First-principles data

r2SCAN predicts that the Hᵢ-Vac(O) complex in low quartz (SiO₂) (charge +1, C1 symmetry, local vibrational mode: the highest of 2 found about its light atoms, mainly a stretch of Si-H) (remark: further local modes may be missing) has an anharmonic fundamental wavenumber (along this mode alone) of 2248 cm-1, an anharmonic first-overtone wavenumber of 4435 cm-1, an anharmonic fundamental wavenumber (with D in place of H) of 1630 cm-1, an anharmonic H/D wavenumber ratio of 1.379 and an anharmonic change of the wavenumber (from the harmonic one) of -2.7 %.

LAK on r2SCAN geometries predicts that an O atom (bonded to 2 In, 1 Ga and 1 Zn; 2.99 Å from the defect) at an O vacancy holding one H (charge -1; as H on metal; the missing O was bonded to 1 In, 1 Ga and 1 Zn; nearest metals Ga at 1.4 Å, In at 1.7 Å, Zn at 2.2 Å, Zn at 3.3 Å and In at 3.5 Å) in amorphous InGaZnO4 (remark: such values missed their lab check; a learned potential made the glass; metals trap two of the electrons, and in HSE06 such forms are almost never as stable as charge +1) has a quadrupole coupling C_Q of ¹⁷O of -1.25 MHz.

r2SCAN ΔSCF on r2SCAN+rVV10 geometries predicts that a Ti atom (in C6H18N3Ti; bonded to 3 N, and to 2 O of the surface) of the adsorbed product of the step Ti(NMe2)4 → Ti(NMe2)3* + NMe2* on Mo(110) surface with a 1/2 ML (2×1) oxygen overlayer in threefold sites (surface coverage 0.89 nm⁻²) (remark: not checked against measurements; the product may have lower forms; less sure for a transition metal in a compound) has a core-level Ti 2p3/2 binding-energy shift (relative to Ti bonded to 4 N in gaseous Ti(NMe2)4, after adding the adsorbate-free surface's work function) of -0.09 eV, an initial-state part of the Ti 2p3/2 shift (relative to Ti bonded to 4 N in gaseous Ti(NMe2)4, after adding the adsorbate-free surface's work function) of 2.61 eV and a final-state (screening) part of the Ti 2p3/2 shift (relative to Ti bonded to 4 N in gaseous Ti(NMe2)4, after adding the adsorbate-free surface's work function) of -2.70 eV.

HSE06 predicts that the Nᵢ-F(O) complex in monoclinic HfO₂ (charge +1, spin 1/2, on the O site with 3 Hf at a mean 2.08 Å, about C1 symmetry, nucleus: O with 4 Hf at 2.13 to 2.27 Å, 2.77 Å from the atom with the most spin) (remark: this charge is never the stable one) has a net p spin on the atom (in its PAW sphere) of 0.021 electrons.

transition-state theory on r2SCAN+rVV10 gives tetrakis(dimethylamido)hafnium adsorbed on a full inhibitor layer of butylphosphonic acid (bound by BuPO3H2 → PC4H10O3* + ½ H2; 5.7 per nm²), less one molecule per cell, on clean Ru(0001) (A = 1.57 nm², P = 10 Pa) (remark: not checked against measurements; the reference layer relaxed to a lower form; with estimated vibrations) a log10 of the equilibrium fractional coverage by the intact molecule, ignoring reactions (250 °C) of -10.0.